First-principles data

r²SCAN+U predicts that MnO (P4_2/mnm, #136) has a net magnetic moment μ of 0.0 μB/atom.
HSE06 hybrid DFT gives zinc-blende MnSe (F-43m) a net magnetic moment μ of 0.0 μB/atom.
HSE06 hybrid DFT gives α-YSF (P4/nmm) a theoretical lowest direct bandgap of 2.28 eV.
r2SCAN meta-GGA predicts that ZrNi4Be (P6/mmm, #191) has an atomic volume of 12 Å³/atom.
r2SCAN meta-GGA gives Li2BaCl4 (I422, #97) a formation energy from the elements of -2.4 eV atom⁻¹.
r2SCAN meta-GGA gives BaMgGeO4 (P6_3, #173) a formation energy from the elements of -2.6 eV atom⁻¹.
r2SCAN meta-GGA gives La2NiO4 (I4/mmm) a ρ of 7.09 g cm⁻³, a signed distance to the hull of all other phases (positive above) of -1 meV per atom and an energy of cohesion of 6.38 eV atom⁻¹. In experiments on La2NiO4 (Fmmm), the density is 7.02 g/cm³ (powder, 298 K, from literature cell parameters, X-ray density).
HSE06 hybrid DFT predicts that BaCaAlF7 (P-421m) has a theoretical energy band gap of 7.9 eV.
r2SCAN meta-GGA predicts that KFeS2 (C2/c) has a smallest commensurate supercell area on Ni(001) with at most 2% strain of 109 Å² and an ε_misfit on Ni(001) (best simple lattice match) of 24.4 %.
r2SCAN meta-GGA predicts that Mn3Co2Si3 (P6_3/mcm, #193) has an epitaxial strain on silicon (111) at the optimal symmetry-conserving lattice match of 1.8 %, a smallest commensurate supercell area on Si(111) with at most 2% strain of 39 Å², an in-plane strain for the best simple symmetry-conserving match to the silicon (111) substrate of 1.8 % and an ε_misfit on Si(111) (best simple lattice match) of 1.8 %.
HSE06 hybrid DFT predicts that Cs3MoO3F3 (R3, #146) has a theoretical energy band gap of 5.6 eV.
r2SCAN meta-GGA gives BeAl2O4 (Fd-3m) a ρ of 3.71 g cm⁻³, a signed distance to the hull of all other phases (positive above) of 54 meV per atom and an energy of cohesion of 6.37 eV atom⁻¹. Measurements on BeAl2O4 (chrysoberyl, Pnma) find a density of 3.73 g/cm³ (alexandrite variety).